Simulation summary

## ZnCd2SeTe2 [I-4m2]
PBEsol results
formation energy from the elements: -0.4 eV/atom